Calculations on a Ge vacancy near the SiO₂/Si₀.₇₅Ge₀.₂₅(110) interface (Si₀.₇₅Ge₀.₂₅ strained to Si) (2.9 Å into the Si0.75Ge0.25 from interface 1, at a site bonded to 1 Ge + 3 Si) with TASK (remark: one site in one model; one charge is only metastable; a nearby site is lower; a lower state of another sort isn't counted; not converged with the cell's size; the same calculation in HSE06 missed its lab check) yield a (+1/0) charge transition level above the VBM of Si₀.₇₅Ge₀.₂₅ of -0.40 eV.